Formula; Space group; Case; Functional; Result; measured
AlScO3; P3m1; -; DFT-PBEsol; "second-order elastic constant C33 68.09 GPa; second-order elastic constant C44 33.87 GPa; Poisson's ratio from the Hill-averaged bulk and shear moduli 0.270; speed of sound (longitudinal, polycrystalline) 6.824 km/s; shear sound speed (polycrystalline) 3.830 km/s; Debye temperature derived from elastic moduli 569.6 K"; "AlScO3 (Pnma): longitudinal speed of sound = 9.25 km/s (polycrystal, bulk density 4.15 g/cm3); AlScO3 (perovskite, Pnma): transverse speed of sound = 5.72 km/s (isotropic aggregate value)"
SnTa3CGe3; Cm; -; SCAN; density of electronic states g(E) within roughly 0.2 eV on either side of the Fermi level 0.344 states/eV per atom; -
Li2GeWO6; P4/m; -; DFT-PBEsol; "G_H 113.1 GPa; Hill-averaged Young's modulus 278.0 GPa; second-order elastic constant C11 279.8 GPa; second-order elastic constant C12 112.2 GPa; second-order elastic constant C13 75.80 GPa"; -
HfMoTe4; -; sheet, +0.8% biaxial strain in its plane; DFT-PBEsol; WF 5.17 eV; -